Simulation summary

PET-OMat-S (machine-learned potential) gives SrHfNb2O8 (space group P-3m1) (remark: without LO-TO splitting) a top optical phonon of 922 cm⁻¹. GGA-PBEsol gives CdHgZn2Te4 (space group I-4) (remark: without LO-TO splitting) a top optical phonon of 182 cm⁻¹.